Relaxed structures from a DFT study of O on P's site at the In core of the 30° Shockley partial in InP (F-43m)

They can include metastable forms and reference structures, such as a clean host or a free molecule. Learned potentials proposed many of the starting structures, and made any amorphous part.

The defect in the dipole's cell (In288OP287, charge +1), relaxed in r2SCAN:
576
Lattice="22.3452 -20.4671 0.9988 21.172 20.4671 -0.9253 0 0 16.707" pbc="T T T"
P 13.006 9.805 -0.406
In 27.545 7.221 -0.265
P 27.514 9.776 -0.261
In 15.433 10.647 -0.272
In 29.911 10.636 -0.345
P 17.892 6.395 -0.228
P 25.141 6.374 -0.201
In 20.313 7.227 -0.195
P 20.287 9.783 -0.207
In 22.701 10.627 -0.205
P 15.47 13.217 -0.242
P 22.704 13.184 -0.161
In 17.904 14.038 -0.166
In 25.11 14.034 -0.199
P 17.98 16.594 -0.067
P 25.135 16.59 -0.112
In 20.404 17.461 -0.051
In 15.859 0.445 0.034
In 22.942 0.414 0.021
P 13.522 -0.479 0.14
In 27.997 -2.976 0.233
In 13.551 -3.036 0.295
P 30.565 -7.182 0.391
P 33.04 -3.619 0.379
In 11.18 -6.572 0.485
In 32.987 -6.24 0.486
P 11.229 -4.055 0.496
P 8.741 -7.289 0.62
In 6.352 -3.008 0.74
In 35.483 -2.703 0.877
P 6.393 -0.443 0.875
In 4.06 0.471 0.998
P 42.969 -0.447 1.109
In 40.585 0.419 1.172
P 4.408 3.006 1.25
O 35.853 -0.478 1.262
In 6.861 3.839 1.308
P 6.924 6.397 1.422
In 35.914 3.936 1.517
P 9.976 -0.639 1.634
P 33.556 3.04 1.615
P 35.968 6.464 1.554
In 9.361 7.218 1.616
P 11.891 2.925 1.718
In 31.146 7.28 1.694
P 31.134 9.824 1.728
In 11.798 10.693 1.661
In 14.3 3.832 1.843
P 14.242 6.392 1.762
P 28.759 6.392 1.82
P 16.652 9.8 1.824
In 26.313 10.626 1.836
P 26.418 2.97 1.949
In 28.807 3.837 1.87
P 21.523 6.378 1.901
In 16.666 7.238 1.85
In 23.934 7.224 1.888
P 23.905 9.78 1.881
In 19.077 10.632 1.881
P 19.098 13.19 1.925
P 26.308 13.182 1.876
In 21.514 14.042 1.938
P 31.385 -0.413 1.963
P 19.179 2.979 1.952
In 21.593 3.823 1.964
P 21.574 16.6 2.037
In 23.984 17.467 2.004
P 24.181 -0.441 2.109
In 12.244 0.412 2.143
In 19.346 0.429 2.133
In 26.579 0.418 2.067
P 16.946 -0.426 2.185
P 19.54 -17.494 2.303
In 21.944 -16.615 2.253
P 22.006 -14.06 2.337
In 24.423 -13.206 2.342
In 21.998 -6.392 2.34
P 21.931 -3.836 2.264
In 17.103 -2.98 2.3
In 24.344 -2.992 2.27
In 17.209 -13.191 2.395
P 17.204 -10.64 2.426
P 24.449 -10.647 2.372
In 19.613 -9.794 2.376
In 26.871 -9.8 2.417
P 19.586 -7.238 2.359
P 26.868 -7.239 2.384
In 14.755 -6.407 2.449
P 14.71 -3.849 2.41
P 29.248 -3.825 2.353
In 31.657 -2.927 2.404
In 33.7 0.596 2.375
In 29.29 -6.386 2.458
In 9.966 -3.105 2.479
P 31.732 -10.669 2.561
In 12.377 -9.825 2.566
P 12.36 -7.275 2.61
P 34.165 -7.187 2.597
In 7.537 -6.44 2.717
In 36.583 -6.335 2.802
P 7.563 -3.887 2.778
In 7.824 0.431 2.805
P 36.656 -3.737 2.919
In 39.13 -2.996 3.02
P 2.972 -0.439 3.105
P 39.272 -0.441 3.187
In 36.847 0.345 3.227
In 0.587 0.437 3.169
P 8.134 2.932 3.38
P 37.075 2.924 3.53
In 10.592 3.731 3.745
In 32.38 3.928 3.725
P 10.584 6.318 3.727
In 34.774 7.263 3.67
P 32.358 6.461 3.766
In 13 7.225 3.832
P 13.004 9.804 3.769
In 29.928 10.651 3.829
P 30.025 2.975 3.942
P 17.884 6.382 3.95
In 27.551 7.239 3.911
P 27.525 9.793 3.916
In 15.423 10.67 3.89
P 15.441 13.246 3.908
P 15.523 2.975 3.969
In 17.949 3.823 4.025
In 25.21 3.825 4.03
P 25.149 6.38 3.974
In 20.305 7.224 3.984
P 20.286 9.782 3.971
In 22.701 10.632 3.974
P 22.718 13.192 4.016
In 17.88 14.048 4.006
In 25.128 14.051 3.979
In 30.156 0.41 4.067
P 22.811 2.971 4.06
P 17.947 16.608 4.116
P 25.193 16.613 4.065
In 20.369 17.47 4.128
P 20.583 -0.436 4.207
P 27.772 -0.448 4.179
In 15.659 0.428 4.236
In 22.977 0.42 4.187
P 23.129 -17.474 4.341
In 25.552 -16.61 4.345
In 20.72 -2.988 4.346
In 18.309 -16.648 4.385
P 25.627 -14.054 4.436
In 20.791 -13.216 4.431
P 23.212 -7.243 4.435
P 18.319 -3.841 4.381
P 25.573 -3.842 4.377
In 27.993 -2.993 4.418
P 13.22 -0.435 4.369
P 18.38 -14.083 4.471
In 28.053 -13.207 4.503
P 20.812 -10.655 4.463
P 28.091 -10.644 4.518
In 16.003 -9.805 4.527
In 23.227 -9.802 4.457
P 15.977 -7.253 4.52
In 18.379 -6.396 4.45
In 25.632 -6.4 4.462
In 13.477 -2.987 4.477
P 13.602 -10.664 4.624
In 30.518 -9.795 4.631
P 30.533 -7.22 4.57
P 32.989 -3.735 4.55
In 11.118 -6.365 4.672
In 32.95 -6.32 4.668
P 11.061 -3.772 4.69
P 8.736 -7.263 4.796
In 6.438 -3 4.909
P 6.734 -0.439 4.999
In 35.442 -2.998 5.06
In 4.288 0.428 5.142
P 42.833 -0.434 5.274
In 40.432 0.435 5.345
In 33.656 0.595 5.3
P 4.442 2.982 5.417
P 35.902 -0.502 5.484
In 6.881 3.817 5.466
P 6.93 6.379 5.586
In 35.961 3.86 5.662
P 35.981 6.412 5.735
P 33.56 3.078 5.809
In 9.362 7.206 5.787
In 11.792 10.673 5.843
P 11.838 2.89 5.926
P 14.226 6.369 5.943
In 31.149 7.265 5.876
P 31.136 9.813 5.9
In 14.27 3.802 6.032
In 28.808 3.835 6.019
P 28.758 6.389 5.989
In 16.651 7.233 6.02
P 16.639 9.799 5.988
In 26.31 10.621 6.013
P 19.185 2.979 6.125
P 26.418 2.968 6.119
In 21.597 3.822 6.14
P 21.524 6.377 6.076
In 23.935 7.221 6.063
P 23.902 9.777 6.058
In 19.067 10.632 6.053
P 19.089 13.192 6.09
P 26.301 13.174 6.059
In 21.507 14.047 6.105
P 31.468 -0.406 6.159
P 21.571 16.607 6.196
In 23.983 17.48 6.16
P 16.966 -0.435 6.282
P 24.165 -0.444 6.293
In 19.36 0.428 6.267
In 26.558 0.416 6.255
In 21.912 -16.618 6.429
P 21.928 -3.839 6.448
P 19.493 -17.482 6.474
P 21.994 -14.061 6.514
In 24.411 -13.201 6.52
P 24.444 -10.643 6.549
P 19.583 -7.24 6.543
In 21.995 -6.395 6.521
P 14.711 -3.86 6.536
P 29.259 -3.819 6.534
In 17.102 -2.988 6.456
In 24.341 -2.995 6.45
In 17.206 -13.199 6.574
P 17.203 -10.646 6.611
In 19.611 -9.796 6.557
In 26.867 -9.799 6.598
P 26.866 -7.237 6.563
In 14.76 -6.416 6.606
In 29.289 -6.384 6.64
In 31.682 -2.937 6.583
In 12.101 0.404 6.564
P 31.726 -10.685 6.737
In 12.377 -9.832 6.705
P 12.362 -7.284 6.7
P 34.16 -7.218 6.783
In 7.53 -6.455 6.905
In 9.93 -3.106 6.919
In 36.594 -6.409 7.026
P 7.53 -3.907 7
P 36.648 -3.852 7.153
In 39.09 -3.003 7.217
P 2.978 -0.423 7.186
In 7.678 0.445 7.233
In 0.575 0.436 7.272
P 39.33 -0.454 7.471
In 36.956 0.437 7.648
P 8.087 2.965 7.583
P 9.929 -0.631 7.743
P 37.092 2.994 7.764
In 34.771 7.263 7.838
In 10.558 3.746 7.944
In 32.363 3.878 7.931
P 10.572 6.325 7.908
P 32.363 6.431 7.941
In 12.993 7.22 8.012
P 13.003 9.794 7.951
In 29.915 10.628 8
P 15.551 2.981 8.142
P 29.996 2.995 8.112
P 17.887 6.4 8.123
In 27.549 7.218 8.089
P 20.281 9.786 8.144
P 27.516 9.772 8.091
In 15.432 10.633 8.082
In 22.696 10.63 8.148
P 15.464 13.196 8.115
In 30.184 0.454 8.21
P 22.81 2.966 8.238
In 17.963 3.845 8.195
In 25.215 3.817 8.208
P 25.143 6.371 8.15
In 20.309 7.23 8.158
P 22.697 13.187 8.19
In 17.891 14.039 8.187
In 25.105 14.036 8.154
P 25.13 16.592 8.24
P 27.794 -0.439 8.333
P 17.963 16.597 8.288
In 20.387 17.468 8.304
P 20.539 -0.431 8.389
In 15.857 0.445 8.388
In 22.945 0.413 8.367
P 23.124 -17.477 8.503
In 25.551 -16.617 8.501
In 20.703 -2.984 8.523
P 13.52 -0.48 8.494
In 18.322 -16.619 8.587
P 25.626 -14.06 8.601
In 20.799 -13.206 8.612
P 20.818 -10.649 8.641
In 23.231 -9.799 8.637
P 23.215 -7.241 8.613
In 18.365 -6.392 8.629
In 25.633 -6.397 8.639
P 18.296 -3.834 8.56
P 25.577 -3.839 8.553
In 13.551 -3.037 8.648
In 27.994 -2.984 8.592
P 18.391 -14.062 8.655
In 28.056 -13.224 8.669
P 28.089 -10.658 8.692
In 15.988 -9.801 8.705
P 15.958 -7.244 8.701
P 30.528 -7.23 8.748
P 32.978 -3.745 8.735
P 13.58 -10.647 8.797
In 30.514 -9.805 8.807
In 11.181 -6.574 8.841
In 32.946 -6.328 8.845
P 11.229 -4.057 8.851
P 8.742 -7.295 8.969
In 6.348 -3.007 9.093
In 35.415 -2.936 9.229
P 6.382 -0.442 9.227
In 4.044 0.467 9.347
P 42.953 -0.441 9.466
In 40.563 0.427 9.544
P 4.398 3.002 9.602
P 35.641 -0.408 9.678
In 6.852 3.833 9.661
P 6.917 6.39 9.777
In 35.923 3.875 9.88
P 35.974 6.423 9.915
P 9.972 -0.639 9.986
P 33.52 3.108 10.024
In 9.356 7.207 9.972
In 31.152 7.275 10.037
In 11.792 10.675 10.021
P 11.889 2.924 10.073
P 14.24 6.39 10.12
P 31.137 9.82 10.074
In 14.299 3.831 10.199
In 28.819 3.827 10.228
P 28.765 6.384 10.169
In 16.664 7.237 10.207
In 23.935 7.222 10.239
P 16.648 9.798 10.185
P 23.904 9.778 10.231
In 19.073 10.631 10.235
In 26.313 10.625 10.186
P 26.307 13.181 10.226
P 31.273 -0.453 10.327
P 19.18 2.98 10.303
P 26.425 2.967 10.299
In 21.594 3.822 10.316
P 21.523 6.377 10.252
P 19.093 13.19 10.276
In 21.509 14.044 10.291
In 26.573 0.414 10.412
P 21.569 16.603 10.386
In 23.98 17.469 10.356
P 16.948 -0.426 10.537
P 24.176 -0.443 10.456
In 12.241 0.411 10.497
In 19.349 0.429 10.484
In 21.929 -16.62 10.609
P 21.929 -3.838 10.617
In 24.342 -2.994 10.624
P 19.518 -17.483 10.66
P 22.003 -14.063 10.692
In 24.419 -13.211 10.697
P 24.443 -10.653 10.727
In 19.611 -9.795 10.731
P 19.585 -7.24 10.713
P 26.855 -7.249 10.74
In 21.996 -6.393 10.694
P 29.231 -3.84 10.713
In 17.103 -2.98 10.653
In 33.519 0.651 10.697
In 17.203 -13.197 10.755
P 17.203 -10.644 10.782
In 26.864 -9.808 10.772
In 14.755 -6.409 10.802
In 29.276 -6.398 10.816
P 14.71 -3.851 10.763
In 9.964 -3.105 10.832
In 31.646 -2.952 10.754
P 31.725 -10.684 10.917
In 12.383 -9.836 10.921
P 12.362 -7.283 10.963
P 34.162 -7.215 10.961
In 7.537 -6.444 11.066
P 7.562 -3.89 11.129
In 36.595 -6.398 11.194
In 7.819 0.431 11.156
P 36.654 -3.836 11.303
In 39.104 -3.015 11.384
P 2.965 -0.437 11.462
In 0.575 0.436 11.529
P 39.353 -0.466 11.614
P 8.132 2.932 11.732
In 36.968 0.37 11.792
P 37.089 2.95 11.944
In 34.783 7.246 12.028
In 10.59 3.73 12.1
In 32.37 3.989 12.129
P 10.583 6.316 12.084
P 32.347 6.513 12.136
P 13.004 9.802 12.133
In 12.998 7.224 12.19
In 29.93 10.648 12.176
P 15.524 2.974 12.323
P 30.029 2.971 12.303
P 17.885 6.38 12.305
P 25.152 6.378 12.324
In 20.307 7.222 12.337
In 27.556 7.235 12.26
P 20.287 9.78 12.322
P 27.526 9.79 12.265
In 22.703 10.631 12.325
In 15.427 10.655 12.266
P 15.451 13.226 12.304
In 25.129 14.05 12.33
In 30.106 0.396 12.441
P 22.813 2.97 12.411
In 17.951 3.821 12.378
In 25.214 3.821 12.381
P 22.719 13.191 12.365
In 17.886 14.037 12.368
P 25.194 16.612 12.414
P 27.726 -0.453 12.542
In 22.981 0.418 12.541
P 17.957 16.594 12.469
In 20.374 17.465 12.484
P 20.585 -0.436 12.56
In 15.661 0.427 12.589
P 23.12 -17.475 12.698
In 25.545 -16.612 12.699
P 18.319 -3.841 12.735
P 25.566 -3.847 12.733
In 20.721 -2.988 12.7
P 13.221 -0.435 12.722
In 18.311 -16.632 12.761
P 18.387 -14.072 12.831
P 25.625 -14.055 12.791
In 20.796 -13.211 12.786
P 20.813 -10.652 12.818
In 23.227 -9.801 12.813
P 23.209 -7.244 12.791
In 18.379 -6.396 12.804
In 25.629 -6.402 12.818
In 13.477 -2.988 12.829
In 27.983 -2.993 12.775
In 28.051 -13.208 12.857
P 28.09 -10.645 12.873
In 16.004 -9.805 12.883
P 15.978 -7.253 12.874
P 30.533 -7.219 12.924
P 32.984 -3.722 12.906
P 13.609 -10.675 12.98
In 30.517 -9.793 12.984
In 11.118 -6.365 13.022
In 32.948 -6.306 13.015
P 11.06 -3.773 13.042
P 8.737 -7.265 13.146
In 6.439 -3.002 13.26
In 35.442 -2.962 13.398
P 6.737 -0.44 13.352
In 4.293 0.43 13.492
In 33.571 0.657 13.497
P 42.861 -0.441 13.662
In 40.465 0.426 13.747
P 4.445 2.985 13.768
In 6.884 3.822 13.819
P 6.935 6.387 13.94
P 35.79 -0.474 13.961
In 35.948 3.849 14.065
P 35.985 6.405 14.108
In 9.365 7.218 14.141
P 33.546 3.11 14.191
In 31.139 7.29 14.246
In 11.796 10.699 14.199
P 11.839 2.89 14.279
P 14.228 6.368 14.299
P 28.755 6.392 14.345
P 31.131 9.832 14.261
In 14.271 3.801 14.386
In 28.806 3.835 14.369
P 21.526 6.376 14.428
In 16.655 7.225 14.38
In 23.938 7.22 14.413
P 16.648 9.79 14.355
P 23.904 9.776 14.409
In 19.074 10.625 14.409
In 26.312 10.62 14.363
P 19.101 13.184 14.448
P 26.302 13.174 14.41
P 31.444 -0.366 14.523
P 19.187 2.978 14.478
P 26.415 2.969 14.476
In 21.599 3.821 14.492
In 21.516 14.041 14.46
P 21.582 16.599 14.548
In 23.992 17.477 14.513
P 16.969 -0.435 14.635
In 19.364 0.427 14.62
In 26.549 0.417 14.626
P 24.158 -0.444 14.656
P 19.498 -17.488 14.844
In 21.914 -16.618 14.793
P 21.926 -3.839 14.804
In 17.103 -2.988 14.809
In 24.338 -2.995 14.806
P 21.997 -14.061 14.87
In 17.206 -13.2 14.934
In 24.413 -13.199 14.877
P 24.448 -10.641 14.904
In 19.612 -9.797 14.913
P 19.583 -7.241 14.898
P 26.872 -7.232 14.918
In 21.994 -6.395 14.876
P 14.711 -3.858 14.889
P 29.267 -3.807 14.886
In 31.681 -2.879 14.926
In 12.103 0.404 14.918
P 17.204 -10.646 14.968
In 26.871 -9.793 14.953
In 14.76 -6.413 14.959
In 29.295 -6.37 14.992
P 31.733 -10.67 15.091
In 12.376 -9.827 15.051
P 12.362 -7.28 15.051
P 34.167 -7.184 15.137
In 7.532 -6.457 15.256
In 9.93 -3.105 15.271
In 36.594 -6.357 15.395
P 7.531 -3.909 15.351
P 36.653 -3.776 15.521
P 3.004 -0.427 15.546
In 39.117 -3.006 15.565
In 0.61 0.438 15.636
In 7.682 0.448 15.586
P 39.286 -0.458 15.856
P 8.09 2.969 15.935
P 9.932 -0.63 16.097
In 36.867 0.338 16.152
P 37.061 2.917 16.175
In 34.758 7.285 16.182
In 10.561 3.751 16.296
In 32.351 3.897 16.279
P 10.575 6.332 16.261
P 32.356 6.447 16.309
In 12.996 7.228 16.364
P 15.553 2.98 16.495
P 29.988 3.009 16.473
In 17.965 3.841 16.549
In 30.194 0.469 16.575
P 22.807 2.967 16.593
In 25.211 3.82 16.562
P 20.537 -0.431 16.746
P 27.806 -0.43 16.703
P 23.141 -17.474 16.859
In 25.565 -16.608 16.856
P 18.296 -3.833 16.914
P 25.58 -3.837 16.907
In 20.703 -2.983 16.878
In 18.3 -16.661 16.956
P 18.38 -14.093 17.01
P 25.637 -14.05 16.955
In 20.789 -13.22 16.966
In 28.067 -13.207 17.023
P 20.815 -10.659 16.995
P 28.107 -10.637 17.046
In 23.229 -9.802 16.991
P 23.217 -7.243 16.967
In 18.365 -6.39 16.983
In 25.635 -6.394 16.992
P 13.576 -10.629 17.149
In 15.987 -9.796 17.057
P 15.957 -7.24 17.054
In 30.534 -9.769 17.158
